Computed values

(0001) cleavage of GaSe [P6$_3$/mmc] (β-GaS prototype, separated between planes 3.31 Å apart, Se outermost on each cleaved face) was studied in r²SCAN+rVV10, where its traction at a rigid opening displacement of 0.15 Å equals 0.50 GPa, its traction at a rigid opening displacement of 0.3 Å equals 0.81 GPa, its traction at a rigid opening displacement of 0.45 Å equals 1.03 GPa, its traction at a rigid opening displacement of 0.6 Å equals 1.08 GPa, its traction at a rigid opening displacement of 0.8 Å equals 1.14 GPa and its traction at a rigid opening displacement of 1.05 Å equals 1.00 GPa.
(101) cleavage of HfO$_2$ [P2$_1$/c] (baddeleyite polymorph, lattice parameters a < b < c, monoclinic angle 100°, split between atomic planes spaced by 1.10 Å to give two oxygen-terminated surfaces) was studied in r2SCAN meta-GGA, where its traction at a rigid opening displacement of 1.05 Å equals 27.7 GPa, its traction at a rigid opening displacement of 1.4 Å equals 19.1 GPa, its traction at a rigid opening displacement of 1.9 Å equals 10.3 GPa, its traction at a rigid opening displacement of 2.6 Å equals 4.04 GPa and its traction at a rigid opening displacement of 3.6 Å equals 1.05 GPa.
Within r2SCAN meta-GGA, cleavage fracture on a (0001) plane decorated with Ta_Ru substitutional defects in Ru [P6$_3$/mmc] (Ta coverage 5.26 atoms nm⁻² or 1 per 3 primitive 1×1 cells, no net cell charge, cleavage through a 2.13 Å interlayer gap) is found to have a traction at a rigid opening displacement of 0.25 Å of 30.2 GPa, a traction at a rigid opening displacement of 0.45 Å of 37.4 GPa, a traction at a rigid opening displacement of 0.56 Å of 38.1 GPa, a traction at a rigid opening displacement of 0.65 Å of 37.7 GPa, a traction at a rigid opening displacement of 0.9 Å of 33.4 GPa and a traction at a rigid opening displacement of 1.4 Å of 21.3 GPa.
(01$\bar{1}$2) cleavage of TiSi$_2$ [P6$_2$22] (C40, cut across a 0.44 Å spacing, both faces Si-terminated with 1 and 2 Si per cell in the outer layers) was studied in r2SCAN meta-GGA (remark: r2SCAN probably overstates the clean faces' magnetism), where its traction at a rigid opening displacement of 0.15 Å equals 16.0 GPa, its traction at a rigid opening displacement of 0.3 Å equals 25.5 GPa, its traction at a rigid opening displacement of 0.45 Å equals 30.0 GPa, its traction at a rigid opening displacement of 0.6 Å equals 31.1 GPa, its traction at a rigid opening displacement of 0.8 Å equals 29.3 GPa and its traction at a rigid opening displacement of 1.05 Å equals 24.5 GPa.
Cleavage fracture on a (10$\bar{1}$0) plane decorated with Pd_Ta substitutional defects in TaN [P$\bar{6}$m2] (WC-type structure, 2.95 Pd per nm² or 1 per 4 primitive surface cells, neutral cell, cleaved between planes 1.70 Å apart, N-terminated on one side and Ta-terminated on the other) was studied in r2SCAN meta-GGA (remark: r2SCAN probably overstates the clean faces' magnetism), where its traction at a rigid opening displacement of 2.2 Å equals 2.54 GPa.
Within r2SCAN meta-GGA, cleavage on the (0001) plane of Re [P63/mmc] (cut between atomic planes 2.23 Å apart) (remark: in r2SCAN the structure is unstable, or nearly so, even before it's strained) is found to have a traction at a rigid opening displacement of 0.15 Å of 24.4 GPa, a traction at a rigid opening displacement of 0.3 Å of 37.9 GPa, a traction at a rigid opening displacement of 0.45 Å of 43.5 GPa, a traction at a rigid opening displacement of 0.54 Å of 44.3 GPa, a traction at a rigid opening displacement of 0.6 Å of 44.0 GPa and a traction at a rigid opening displacement of 0.8 Å of 39.9 GPa.
Within r2SCAN meta-GGA, cleavage through a sheet of C on Si sites in the (111) plane of CoSi2 [Fm-3m] (fluorite-type structure, 2.05 C per nm² or 1 per 4 primitive cells of the plane, neutral cell, cut between atomic planes 1.53 Å apart, with Si outermost on both sides) (remark: r2SCAN probably overstates the clean faces' magnetism) is found to have a traction at a rigid opening displacement of 0.25 Å of 27.8 GPa, a traction at a rigid opening displacement of 0.45 Å of 31.6 GPa, a traction at a rigid opening displacement of 0.65 Å of 28.4 GPa, a traction at a rigid opening displacement of 0.9 Å of 21.5 GPa, a traction at a rigid opening displacement of 1.4 Å of 9.47 GPa and a traction at a rigid opening displacement of 2.2 Å of 2.62 GPa.
Cleavage on the (210) plane of Ir [Fm-3m] (cut between atomic planes 0.86 Å apart) was studied in r2SCAN meta-GGA, where its traction at a rigid opening displacement of 0.15 Å equals 25.4 GPa, its traction at a rigid opening displacement of 0.3 Å equals 37.4 GPa, its traction at a rigid opening displacement of 0.45 Å equals 41.3 GPa, its traction at a rigid opening displacement of 0.5 Å equals 41.4 GPa, its traction at a rigid opening displacement of 0.6 Å equals 40.8 GPa and its traction at a rigid opening displacement of 0.8 Å equals 37.7 GPa.